hexagonal GaMg$_{2}$ (P-62m) was studied in DFT-r2SCAN, where its lightness (L*) equals 90, its a* equals 0.00, its color parameter b* equals -2 and its C*$_{ab}$ equals 2.

Within DFT-r2SCAN, monoclinic Ca$_{3}$Ga$_{4}$Zn$_{2}$ (C2/m) is found to have a lightness (L*) of 80, an a* of -1, a color parameter b* of 5 and a C*$_{ab}$ of 5.